First-principles data

Compound  Case  Functional  Remark  Initial-state ΔBE(In 1s) vs. the In mean in the defect-free film [eV]  Change in the atom's initial-state In 1s binding energy on introducing the defect [eV]
amorphous In-Ga-Zn-O (In:Ga:Zn = 3:1:2)  In atom (bonded to 6 O; 3.95 Å from the defect) at interstitial H (charge -1; as a hydroxyl; nearest metals Ga at 2.3 Å, In at 2.6 Å, In at 2.8 Å, In at 2.8 Å and Ga at 3.0 Å)  r2SCAN  not checked against measurements; a learned potential made the glass; it may ionize in a larger cell; metals trap two of the electrons, and in HSE06 such forms are almost never as stable as charge +1; without the cell's charged background, about 0.2 eV higher per unit of positive charge; with the core hole its sign may differ  -0.46  0.02
non-crystalline In-Zn oxide of metal composition In:Zn = 1:3  In atom (bonded to 4 O; 2.80 Å from the defect) at interstitial H (charge -1; as a hydroxyl; nearest metals Zn at 2.3 Å, Zn at 2.4 Å, Zn at 2.4 Å, In at 2.7 Å and Zn at 2.8 Å)  r2SCAN  not checked against measurements; a learned potential made the glass; it may ionize in a larger cell; metals trap two of the electrons, and in HSE06 such forms are almost never as stable as charge +1; includes a lasting rearrangement of the glass; without the cell's charged background, about 0.2 eV higher per unit of positive charge; with the core hole its sign may differ  0.08  0.05
amorphous In-Ga-Zn-O (In:Ga:Zn = 1:4:1)  In atom (bonded to 5 O; to 6 O without the defect; 2.70 Å from the defect) at an O vacancy (charge 0; the missing O was bonded to 3 In and 1 Ga; nearest metals Ga at 1.6 Å, In at 1.8 Å, In at 2.6 Å, In at 2.7 Å and Ga at 3.2 Å)  r2SCAN  not checked against measurements; a learned potential made the glass; with the core hole its sign may differ  0.33  0.35
non-crystalline In-Zn oxide of metal composition In:Zn = 2:1  In atom (with a share of the trapped electrons; neighbours O at 2.10, 2.10 and 2.14 Å; nearest metal In at 2.84 Å; 1.42 Å from the defect) at an O vacancy (charge 0; the missing O was bonded to 4 In; nearest metals In at 1.4 Å, In at 2.0 Å, In at 2.4 Å, In at 2.8 Å and Zn at 3.7 Å)  r2SCAN  not checked against measurements; a learned potential made the glass; with the core hole its sign may differ  0.54  0.42
am-InGaZnO₄  In atom (with a share of the trapped electrons; neighbours O at 2.15, 2.15, 2.22, 2.23 and 2.50 Å; nearest metal In at 2.98 Å; 2.0 Å from the defect) at an O vacancy with one H 4.1 Å away (charge -1; as H on metal; the missing O was bonded to 2 Ga and 1 Zn; the metals nearest to the vacant site are In at 2.0 Å, In at 2.1 Å, In at 2.4 Å, Ga at 2.8 Å and Ga at 3.5 Å)  r2SCAN  not checked against measurements; a learned potential made the glass; it may ionize in a larger cell; metals trap two of the electrons, and in HSE06 such forms are almost never as stable as charge +1; without the cell's charged background, about 0.2 eV higher per unit of positive charge; with the core hole its sign may differ  0.14  0.12
amorphous In-Ga oxide (In:Ga = 3:1)  In atom (neighbours O at 2.04, 2.15, 2.17, 2.21 and 2.27 Å; nearest metal Ga at 2.97 Å; 2.4 Å from the defect) at an O vacancy (charge +2; the missing O was bonded to 2 In and 1 Ga; nearest metals In at 2.3 Å, Ga at 2.3 Å, In at 2.4 Å, Ga at 3.2 Å and In at 3.4 Å)  r2SCAN  not checked against measurements; a learned potential made the glass; includes a lasting rearrangement of the glass; without the cell's charged background, about 0.2 eV higher per unit of positive charge; with the core hole its sign may differ  0.69  0.59
amorphous In-Ga-Zn-O (In:Ga:Zn = 10:1:1)  In atom (bonded to 6 O; 3.98 Å from the defect) at an O vacancy holding two H (charge +2; as one H on metal and a hydroxyl; the missing O was bonded to 2 In and 1 Ga; nearest metals Ga at 1.8 Å, In at 2.0 Å, In at 2.3 Å, In at 3.2 Å and In at 3.5 Å)  r2SCAN  not checked against measurements; a learned potential made the glass; without the cell's charged background, about 0.2 eV higher per unit of positive charge; with the core hole its sign may differ  0.27  0.11
amorphous In-Ga-Zn oxide (In:Ga:Zn = 2:1:1)  In atom (bonded to 6 O; 3.85 Å from the defect) (the higher in shift of 2 such) at an O vacancy holding two H (charge 0; as two H on metals; the missing O was bonded to 3 In; nearest metals In at 1.9 Å, In at 2.1 Å, In at 2.3 Å, In at 3.1 Å and Ga at 3.4 Å)  r2SCAN  not checked against measurements; a learned potential made the glass; with the core hole its sign may differ  -0.08  -0.08
non-crystalline In-Ga oxide of metal composition In:Ga = 1:1  In atom (bonded to 6 O; 3.10 Å from the defect) at an O vacancy holding two H (charge 0; as two H on metals; the missing O was bonded to 2 In and 1 Ga; nearest metals Ga at 1.7 Å, In at 2.2 Å, In at 2.2 Å, In at 3.6 Å and Ga at 3.7 Å)  r2SCAN  not checked against measurements; a learned potential made the glass; with the core hole its sign may differ  0.19  -0.03
amorphous In-Ga-Zn-O (In:Ga:Zn = 3:2:1)  In atom (bonded to 6 O; 2.50 Å from the defect) at interstitial H (charge +1; as a hydroxyl; nearest metals Zn at 2.4 Å, In at 2.5 Å, Zn at 2.5 Å, Ga at 2.6 Å and Zn at 2.7 Å)  r2SCAN  not checked against measurements; a learned potential made the glass; without the cell's charged background, about 0.2 eV higher per unit of positive charge; with the core hole its sign may differ  -0.18  0.27
amorphous In-Ga oxide (In:Ga = 1:2)  In atom (with a share of the trapped electrons; neighbours O at 2.14, 2.18, 2.25 and 2.31 Å; nearest metal Ga at 2.71 Å; 1.82 Å from the defect) at an O vacancy (charge 0; the missing O was bonded to 1 In and 2 Ga; nearest metals Ga at 1.7 Å, In at 1.8 Å, Ga at 2.4 Å, Ga at 3.4 Å and Ga at 3.4 Å)  r2SCAN  not checked against measurements; a learned potential made the glass; it may ionize in a larger cell; with the core hole its sign may differ  -0.35  -0.04
amorphous In-Ga-Zn-O (In:Ga:Zn = 2:2:1)  In atom (bonded to 6 O; 2.77 Å from the defect) at interstitial H (charge -1; as a hydroxyl; nearest metals In at 2.6 Å, Ga at 2.7 Å, In at 2.8 Å, Ga at 2.8 Å and In at 2.8 Å)  r2SCAN  not checked against measurements; a learned potential made the glass; metals trap two of the electrons, and in HSE06 such forms are almost never as stable as charge +1; includes a lasting rearrangement of the glass; without the cell's charged background, about 0.2 eV higher per unit of positive charge; with the core hole its sign may differ  -0.35  -0.11
am-In₂O₃  In atom (bonded to 5 O; 2.54 Å from the defect) at interstitial H (charge -1; as a hydroxyl; nearest metals In at 2.5 Å, In at 2.6 Å, In at 2.8 Å, In at 2.8 Å and In at 3.0 Å)  r2SCAN  not checked against measurements; a learned potential made the glass; it may ionize in a larger cell; metals trap two of the electrons, and in HSE06 such forms are almost never as stable as charge +1; includes a lasting rearrangement of the glass; without the cell's charged background, about 0.2 eV higher per unit of positive charge; with the core hole its sign may differ  0.14  0.30
non-crystalline In-Zn oxide of metal composition In:Zn = 5:1  In atom (bonded to 6 O; 3.88 Å from the defect) at interstitial H (charge +1; as a hydroxyl; nearest metals In at 2.6 Å, In at 2.8 Å, In at 2.9 Å, In at 2.9 Å and In at 3.1 Å)  r2SCAN  not checked against measurements; a learned potential made the glass; without the cell's charged background, about 0.2 eV higher per unit of positive charge; with the core hole its sign may differ  -0.37  -0.11
amorphous In-Ga-Zn-O (In:Ga:Zn = 1:3:6)  In atom (bonded to 4 O; 2.79 Å from the defect) at interstitial H (charge +1; as a hydroxyl; nearest metals Zn at 2.5 Å, Ga at 2.7 Å, In at 2.8 Å, Zn at 3.0 Å and Zn at 3.1 Å)  r2SCAN  not checked against measurements; a learned potential made the glass; without the cell's charged background, about 0.2 eV higher per unit of positive charge; with the core hole its sign may differ  0.57  0.29
amorphous In-Ga-Zn-O (In:Ga:Zn = 1:1:4)  In atom (bonded to 4 O and 1 H; to 4 O without the defect; 2.06 Å from the defect) at interstitial H (charge -1; as H on metal; nearest metals In at 1.8 Å, In at 2.1 Å, Zn at 2.2 Å, Zn at 2.4 Å and Zn at 3.2 Å)  r2SCAN  not checked against measurements; a learned potential made the glass; usually not the lowest form at this charge; without the cell's charged background, about 0.2 eV higher per unit of positive charge; with the core hole its sign may differ  0.27  -0.27
non-crystalline In-Ga oxide of metal composition In:Ga = 2:1  In atom (neighbours O at 2.12, 2.14, 2.15, 2.20, 2.21 and 2.22 Å; nearest metal Ga at 3.15 Å; 2.69 Å from the defect) at interstitial H (charge +1; as a hydroxyl; nearest metals In at 2.5 Å, In at 2.7 Å, Ga at 2.7 Å, In at 2.7 Å and In at 2.9 Å)  r2SCAN  not checked against measurements; a learned potential made the glass; without the cell's charged background, about 0.2 eV higher per unit of positive charge; with the core hole its sign may differ  0.28  0.44
amorphous In-Ga-Zn-O (In:Ga:Zn = 5:1:6)  In atom (neighbours O at 2.05, 2.11, 2.12, 2.22 and 2.26 Å; nearest metal Zn at 3.01 Å; 2.66 Å from the defect) at interstitial H (charge +1; as a hydroxyl; nearest metals Ga at 2.6 Å, In at 2.7 Å, In at 2.8 Å, In at 2.9 Å and Zn at 3.3 Å)  r2SCAN  not checked against measurements; a learned potential made the glass; without the cell's charged background, about 0.2 eV higher per unit of positive charge; with the core hole its sign may differ  0.49  0.43
amorphous In-Zn oxide (In:Zn = 1:2)  In atom (bonded to 4 O; to 5 O without the defect; 2.13 Å from the defect) at an O vacancy (charge 0; the missing O was bonded to 2 In and 1 Zn; nearest metals In at 1.6 Å, Zn at 1.6 Å, In at 2.1 Å, Zn at 2.9 Å and Zn at 3.2 Å)  r2SCAN  not checked against measurements; a learned potential made the glass; with the core hole its sign may differ  0.16  0.54
amorphous In-Ga-Zn oxide (In:Ga:Zn = 1:2:1)  In atom (bonded to 5 O; 3.98 Å from the defect) at an O vacancy with one H 3.9 Å away (charge -1; as H on metal; the missing O was bonded to 2 Ga and 1 Zn; the metals nearest to the vacant site are Ga at 1.3 Å, Ga at 2.1 Å, In at 2.1 Å, Ga at 3.3 Å and Ga at 3.4 Å)  r2SCAN  not checked against measurements; a learned potential made the glass; metals trap two of the electrons, and in HSE06 such forms are almost never as stable as charge +1; without the cell's charged background, about 0.2 eV higher per unit of positive charge; with the core hole its sign may differ  0.07  -0.01
amorphous In-Ga-Zn-O (In:Ga:Zn = 5:1:3)  In atom (bonded to 6 O; 3.21 Å from the defect) at an O vacancy holding one H (charge -1; as H on metal; the missing O was bonded to 3 In and 1 Zn; nearest metals In at 1.6 Å, In at 2.0 Å, Zn at 2.1 Å, In at 2.7 Å and In at 3.4 Å)  r2SCAN  not checked against measurements; a learned potential made the glass; it may ionize in a larger cell; metals trap two of the electrons, and in HSE06 such forms are almost never as stable as charge +1; without the cell's charged background, about 0.2 eV higher per unit of positive charge; with the core hole its sign may differ  0.00  0.04
amorphous In-Ga-Zn-O (In:Ga:Zn = 4:1:1)  In atom (bonded to 5 O; 3.46 Å from the defect) at interstitial H (charge -1; as H on metal; nearest metals Zn at 1.6 Å, In at 2.4 Å, Ga at 2.9 Å, In at 3.0 Å and In at 3.0 Å)  r2SCAN  not checked against measurements; a learned potential made the glass; usually not the lowest form at this charge; without the cell's charged background, about 0.2 eV higher per unit of positive charge; with the core hole its sign may differ  0.27  -0.39
non-crystalline In-Ga oxide of metal composition In:Ga = 1:5  In atom (bonded to 5 O and 1 H; to 5 O without the defect; 2.19 Å from the defect) at interstitial H (charge -1; as H on metal; nearest metals Ga at 1.5 Å, In at 2.2 Å, Ga at 2.7 Å, Ga at 3.1 Å and Ga at 3.2 Å)  r2SCAN  not checked against measurements; a learned potential made the glass; usually not the lowest form at this charge; without the cell's charged background, about 0.2 eV higher per unit of positive charge; with the core hole its sign may differ  0.10  -0.09
amorphous In-Ga-Zn-O (In:Ga:Zn = 3:1:1)  In atom (bonded to 6 O; 3.95 Å from the defect) at an O vacancy with one H 2.7 Å away (charge -1; as H on metal; the missing O was bonded to 2 In and 1 Ga; the metals nearest to the vacant site are In at 1.5 Å, Ga at 1.7 Å, In at 2.9 Å, Zn at 3.2 Å and In at 3.3 Å)  r2SCAN  not checked against measurements; a learned potential made the glass; metals trap two of the electrons, and in HSE06 such forms are almost never as stable as charge +1; includes a lasting rearrangement of the glass; without the cell's charged background, about 0.2 eV higher per unit of positive charge; with the core hole its sign may differ  0.39  -0.06